formula; case; functional; remark; position of the -3/-4 charge transition level relative to the valence-band maximum of 4H-SiC [eV]
V_Si near the interface of SiO₂ on polar 4H-SiC surfaces (interface model 4); within the 4H-SiC layer, 6.4 Å from its C-polar (0001̄) face adjoining SiO₂ at interface 2, site bonded to 4 C; r2SCAN meta-GGA; "one site in one model; one charge is only metastable; the same calculation in HSE06 missed its lab check"; 2.90